Computed values

Within r²SCAN, SrSn3 [R-3m] is found to have a density of 6.21 g/cm³, an energy above competing phases of 63 meV/atom, a cohesive energy of 3.28 eV/atom and a states at Fermi level of 0.41 per eV per atom.
NaLi₂(N₃)₃ [R3̄c, No. 167] was studied in r²SCAN, where its density equals 1.88 g/cm³ and its cohesive energy equals 4.09 eV/atom.
Within r²SCAN, CaWN₃ (calcium tungsten nitride) [C2/m, No. 12] is found to have a density of 6.10 g/cm³ and a cohesive energy of 5.68 eV/atom.
Within r²SCAN, RhTe2 [Pnma] is found to have a density of 8.16 g/cm³, an energy above competing phases of 25 meV/atom, a cohesive energy of 3.77 eV/atom and a states at Fermi level of 0.41 per eV per atom. Experiment gives RhTe2 (pyrite, Pa-3) a density of 8.84 g/cm³ (polycrystal).
KGe2SbTe4 [R-3m] was studied in r2SCAN+rVV10, where its density equals 5.53 g/cm³, its energy above competing phases equals 29 meV/atom and its cohesive energy equals 3.05 eV/atom.
Within rev-vdW-DF2, NbSiAs [P4/nmm, No. 129] is found to have a density of 6.68 g/cm³, an energy above competing phases of -63 meV/atom and a states at Fermi level of 0.20 per eV per atom.
Ba₂PdH₄ (barium palladium hydride) [I4/mmm, No. 139] was studied in r²SCAN, where its density equals 5.12 g/cm³, its energy above competing phases equals 12 meV/atom and its cohesive energy equals 3.12 eV/atom.
Within r²SCAN, Sc₃AlO (scandium aluminum oxide) [Pm3̄m, No. 221] is found to have a density of 3.54 g/cm³, an energy above competing phases of -39 meV/atom, a cohesive energy of 5.27 eV/atom and a states at Fermi level of 0.64 per eV per atom.